## HfZrO4 (Cmmm), interstitial Mg, in the growth that favours it most, with chemical potentials relative to the elements of -0.53 eV for Mg
r2SCAN with HSE06 band edges + a polaron self-interaction correction results
remark: a lower state may be missing; the host itself is unstable; the chemical potentials are unsure; not checked against measurements
E$_f$(q = +1, E$_F$ = E$_{VBM}$): -2.09 eV

## 3C-SiC, W$_\text{i}$ defect, using elemental reference phases for the atomic chemical potentials
HSE results
remark: a lower state may be missing; a hybrid suits this metal reservoir poorly; not checked against measurements
E$_f$(q = 0, E$_F$ = E$_{VBM}$): 10.72 eV

## α-quartz SiO2 (P3221), Ga on Si's site, in the growth that favours it most, with chemical potentials relative to the elements of -3.57 eV for Ga and -6.86 eV for Si
r2SCAN with HSE06 band edges results
remark: not converged with the cell's size; an unsure finite-size correction; not checked against measurements
E$_f$(q = -3, E$_F$ = E$_{VBM}$): 20.50 eV

## rutile MgF$_2$ (P4$_2$/mnm), Li$_\text{Mg}$ defect, dopant-favourable growth limit, (Δμ_Li, Δμ_Mg) = (-5.26, -9.34) eV with respect to the elements
r2SCAN with HSE06 band edges + a polaron self-interaction correction results
remark: not checked against measurements
E$_f$(q = 0, E$_F$ = E$_{VBM}$): 0.91 eV

## monoclinic ZrO2 (P21/c), Rh on Zr's site, with the pure elements as reservoirs
HSE results
remark: a hybrid suits this metal reservoir poorly; not checked against measurements
E$_f$(q = -2, E$_F$ = E$_{VBM}$): 15.76 eV
E$_f$(q = -3, E$_F$ = E$_{VBM}$): 19.84 eV

## wurtzite GaN (P63mc), Ir on Ga's site, in the growth that favours it most, with chemical potentials relative to the elements of -0.98 eV for Ir and -0.27 eV for Ga
r2SCAN with HSE06 band edges results
remark: an unsure finite-size correction; not checked against measurements
E$_f$(q = +3, E$_F$ = E$_{VBM}$): 3.33 eV

## B-Nb2O5 (C2/c), Ca on Nb's site, in the growth that favours it most, with chemical potentials relative to the elements of -6.8 eV for Ca and -7.36 eV for Nb
r2SCAN with HSE06 band edges results
remark: not checked against measurements
E$_f$(q = -1, E$_F$ = E$_{VBM}$): 7.30 eV
E$_f$(q = -3, E$_F$ = E$_{VBM}$): 9.88 eV
formation energy (E$_F$ = E$_g$/2): 3.78 eV

## zinc-blende ZnSe (F-43m), interstitial Fe, in the growth that favours it most, with chemical potentials relative to the elements of 0 eV for Fe
r2SCAN with HSE06 band edges results
remark: a lower state may be missing; not checked against measurements
E$_f$(q = +2, E$_F$ = E$_{VBM}$): 0.09 eV
E$_f$(q = +1, E$_F$ = E$_{VBM}$): 1.04 eV
E$_f$(q = 0, E$_F$ = E$_{VBM}$): 3.42 eV
E$_f$(q = -1, E$_F$ = E$_{VBM}$): 6.50 eV
formation energy (E$_F$ = E$_g$/2): 2.25 eV